Task: estimate the r2SCAN result for the C_Si–F_i pair in diamond cubic Si (charge -1, Cs but nearly C2v symmetry, local vibrational mode: the 2nd highest of 3).
Answer: proportion of the vibrational mode's kinetic energy localised on the carbon of the defect 0.80, squared amplitude of the normalised mass-weighted eigenvector on a Si atom 1.97 Å from the defect C, larger of 2 such values 0.08, fraction of the mode's kinetic energy on a Si atom 1.97 Å from the defect's C atom (smaller fraction of 2 such atoms) 0.08 and vibration angle of the defect's C atom from a ⟨110⟩ direction 0 deg

Task: estimate the r2SCAN result for Cl on C's site next to interstitial H in 4H-SiC (space group P63mc) (4H polytype, charge 0, Cs symmetry, local vibrational mode: the 3rd highest of 3, a bend or wag of H across its bond to Si).
Answer: proportion of the vibrational mode's kinetic energy localised on the hydrogen of the defect 0.94 and inclination to the c axis of the motion of the hydrogen atom in the defect 90 deg

Task: estimate the r2SCAN result for P on Si's site next to a vacancy of O in α-quartz SiO2 (space group P3221) (charge -1, C1 symmetry, local vibrational mode: the highest of 2, mostly of atoms other than the defect's P, in a phonon gap).
Answer: mode kinetic energy fraction on O at 1.66 Å from the defect's P 0.25, squared amplitude of the normalized mass-weighted eigenvector on a nearby O atom (larger value of 2 such atoms) 0.17, mode kinetic energy fraction on O at 1.67 Å from the defect's P 0.15, largest single-atom fractional contribution to the kinetic energy of the mode among 3 nearby silicon atoms 0.11, fractional contribution of a nearby silicon atom to the kinetic energy of the mode (2nd highest of 3 such contributions) 0.08 and fractional contribution of a nearby silicon atom to the kinetic energy of the mode (3rd highest of 3 such contributions) 0.06